Computed values

Crystal & Space group & System & Method & Remark & Result \\
\hline
amorphous HfO2 with 6.7 OH per nm² & - & reaction O-H* + Si2Cl6 → O-Si(SiCl3)Cl2* + HCl (first ligand exchange; SiCl3 = trichlorosilyl), 1.19 nm² cell & rev-vdW-DF2//r²SCAN+rVV10 & not checked against measurements; one patch of a glass that a learned potential made & E_ads before reaction (negative = bound) -1.49 eV; overall reaction energy at the most favourable site found (isolated reactants → isolated products) -0.95 eV \\
(10-10) surface of β-Si3N4 bearing 4.5 NH2 and 4.5 NH per square nanometer & - & band of the Si-C stretch of CH3 bonded to Si (mixed with the rock of CH3 bonded to Si; 3 modes per cell) at the reacting site after the step N-H* + SiMe3(NMe2) → N-SiMe3* + HNMe2, 1.3 nm² surface cell & rev-vdW-DF2 & not checked against measurements; the product may have lower forms & out-of-plane IR intensity per cell 6.4 km/mol \\
intact O site in the near-interface region of Si4O5N2 on Si(001) & - & 0.2 Å into the Si from interface 1, total charge +1, reaction: H in a bond of the channel → H on the interface's O & HISS & one path at one site in one model; an end point may not be fully relaxed; more than one step, with one saddle converged; the reactants have a lower arrangement; not checked against measurements & Ea,fwd 1.03 eV \\
gold & #225 & B_{i}, p(B2H6) = p(H2) = 1 bar, assuming no compound formation & RPBE on rescaled r²SCAN geometries & the same calculation in r2SCAN missed its lab check on heats of solution & base-10 logarithm of the solid solubility of boron at 100 °C in atoms per matrix atom -17.7; base-10 logarithm of the solid solubility of boron at 400 °C in atoms per matrix atom -7.4; base-10 logarithm of the solid solubility of boron at 800 °C in atoms per matrix atom -2.5 \\
orthorhombic Hf0.5Zr0.5O2(100) slab supported on non-crystalline SiO2 & - & Hf atom (bonded to 6 O at 1.94 to 2.54 Å and 1 H at 2.10 Å; bonded to the added H; 1.3 Å into the orthorhombic Hf0.5Zr0.5O2 from the interface) at an O vacancy with added H (charge -1; 0.3 Å into the amorphous SiO2 from the interface) in a stack & r²SCAN ΔSCF on HSE06 geometries & atoms' shifts narrowly missed their lab check; one small model of the interface; the alloy is an ordered stand-in; atoms move off their sites; the frozen core made Hf's shifts 21% too large in test molecules & hafnium 4f binding-energy shift relative to the mean line inside defect-free orthorhombic Hf0.5Zr0.5O2 -0.75 eV \\
Ga-Zn-O in the amorphous phase (Ga:Zn at. ratio 2:1) & - & Ga atom (neighbours O at 1.81, 1.84 and 1.91 Å; H at 1.54 Å; nearest metal Zn at 3.03 Å; 1.54 Å from the defect) at an O vacancy holding one H (charge +1; as H on metal; the missing O was bonded to 2 Ga and 1 Zn; nearest metals Ga at 2.1 Å, Zn at 2.4 Å, Ga at 2.5 Å, Ga at 2.6 Å and Zn at 3.2 Å) & LAK on r²SCAN geometries & such values missed their lab check; a learned potential made the glass & ⁷¹Ga NMR quadrupolar coupling parameter C_Q 26.6 MHz; ηQ 0.45 \\
pristine platinum (111) substrate & - & Cl atom (in BCl2; bonded to B, and to Pt of the surface) of the adsorbed product of the step BCl3 → BCl2* + Cl*, coverage = 0.94/nm2 & RPBE ΔSCF on r²SCAN+rVV10 geometries & not checked against measurements; the program warned about the relaxation's electronic state; the product may have lower forms & Cl 2p3/2 binding energy shift relative to Cl bonded to B in gas-phase BCl3 (work function of the adsorbate-free surface added) -2.70 eV \\
adsorbed AlCl3 → adsorbed AlCl2 + adsorbed Cl on Al/Sc-terminated Al3Sc(111) bearing 2.5 Me-amd ligands per nm² & - & 2.03 nm² cell, Me-amd: N,N'-dimethylacetamidinate & r²SCAN+rVV10//rev-vdW-DF2 & the same calculation in rev-vdW-DF2 missed its lab check on clean surfaces' barriers; the saddle has no imaginary mode on a rigid slab; the layer rearranges into a higher form than its reference, and a lower one may exist; the clean surface's cell may differ in width & ΔΔE_TS (covered − clean, each vs. gas phase) 0.35 eV \\
In-Ga-O in the amorphous phase (In:Ga at. ratio 1:1) & - & O atom (neighbours Ga at 1.84 Å (which has 4 O), Ga at 1.86 Å (4 O), In at 2.16 Å (5 O); 3.61 Å from the defect) at an O vacancy (charge +2; the missing O was bonded to 1 In and 2 Ga; nearest metals Ga at 1.8 Å, In at 1.9 Å, Ga at 2.9 Å, Ga at 3.2 Å and In at 3.7 Å) & r²SCAN with a full core hole & such values missed their lab check; a learned potential made the glass & ΔE_onset (O K-edge XAS, relative to the same atom without the defect) 0.63 eV; shift in the center of gravity of the O K-edge absorption relative to the same atom without the defect -0.10 eV \\
B- and P-doped silica glass with B:P:Si = 3:2:14 (simulated as Si28B6P4O75) & - & reaction Si-O + HBr → Si-Br + H-O of one molecule with one Si-O bond, pre-reaction complex at a representative 1.61 Å Si–O bond, attacked Si coordinated by 4 O, leaving O by 2 Si at 150° to that bond & r²SCAN+rVV10 & the glass is a bond-switching model & distance of the departing oxygen atom from the attacked silicon atom 1.61 Å; internuclear distance r between the attacked silicon and the bromine of the attacking molecule 4.20 Å; distance between the Br of the molecule and the transferred H 1.44 Å; internuclear distance r from the migrating H to the leaving-group O 4.44 Å \\
reaction Ni(iPr-amd)2* → Ni(iPr-amd)* + iPr-amd* on Al/Ni-terminated NiAl(110) precovered with 1.8 CH3CH(CH2)CH3 per nm² & - & 1.64 nm² cell, iPr-amd: N,N'-diisopropylacetamidinate & r²SCAN+rVV10//rev-vdW-DF2 & the same calculation in rev-vdW-DF2 missed its lab check on clean surfaces' barriers; the barrier may be far too high, as the path may not begin at the reactant's lowest pose; the surface itself rearranges; the layer rearranges into a higher form than its reference, and a lower one may exist; any barrier to entering the layer is left out & transition-state energy referenced to the vapour-phase reactant -0.27 eV \\
O vacancy with added 2 H near the interface of SiO2 on Si(001) (model 3) & - & within non-crystalline SiO2, 1.8 Å from interface no. 1 & TASK & one site in one model; one charge is only metastable; the passivant doesn't stay bonded at the defect; its depth differs with its charge; the same calculation in HSE06 missed its lab check & (+2/0) charge transition level above the Si VBM -1.83 eV; (+1/0) charge transition level above the Si VBM -3.93 eV \\
beta-gallium(III) oxide & #12 & Ca_{Ga}–Ti_{Ga}, charge +1, spin 1/2, on the Ga site with 6 O at a mean 2.00 Å and the Ga site with 6 O at a mean 2.00 Å, about C1 symmetry, nucleus: O with 3 Ga at 1.84 to 1.97 Å, 2.79 Å from the atom with the most spin & HSE06 hybrid DFT & - & isotropic ¹⁷O hyperfine constant A_iso -13.1 MHz; electron–nuclear dipolar coupling constant T for ¹⁷O (A∥ = A_iso + 2T) -11.0 MHz; eQV_zz/h at the ¹⁷O nucleus 4.23 MHz; quadrupolar asymmetry parameter ηQ 0.48; ∫(ρ↑ − ρ↓) dV over the atom's Voronoi cell 0.061 electrons; net s-electron spin within the atom's projector augmented-wave sphere 0.002 electrons \\
3C-silicon carbide & - & Sn_{C}, q = +3, S = 3/2, without phonon–carrier scattering, n_def = 1×10²⁰ cm⁻³ & r²SCAN + T-matrix and Boltzmann transport & this method missed its lab check on dopants that give free carriers; the defect's scattering is probably a little low; leaves out scattering by the defect's spin or reorientation; may not be converged in the phonon mesh & κL (300 K, defect IFC perturbation only) 254 W m-1 K-1 \\
initially bare Mo(110), then modified (added Cl: 4.8 per nm²) & - & recoil ejection of Cl from the surface, kick along the outward normal to the Cl atom, which has 3 Cl-Mo bonds to the surface and lies 0.01 Å below the highest atom, 0.84 nm² cell at 0 K, one trajectory after a recoil of 4.749 eV & r²SCAN molecular dynamics & - & potential energy gain after 10.28 fs 0.63 eV; potential energy gain after 22.4 fs 1.68 eV; potential energy gain after 36.72 fs 2.58 eV; potential energy gain after 50.86 fs 3.14 eV; potential energy gain after 71.02 fs 3.59 eV; potential energy gain after 94.45 fs 3.81 eV \\
non-crystalline In–Ga–Zn oxide with [In]:[Ga]:[Zn] = 1:1:4 & - & Zn atom (bonded to 4 O; 2.90 Å from the defect) at an O vacancy with one H 2.9 Å away (charge -1; as H on metal; the missing O was bonded to 4 Zn; the metals nearest to the vacant site are Zn at 1.1 Å, Zn at 1.6 Å, Zn at 2.2 Å, Zn at 3.2 Å and Zn at 3.3 Å) & r2SCAN meta-GGA & such values missed their lab check; a learned potential made the glass; metals trap two of the electrons, and in HSE06 such forms are almost never as stable as charge +1; includes a lasting rearrangement of the glass & zinc-67 quadrupolar coupling C_Q 19.7 MHz; ηQ 0.23 \\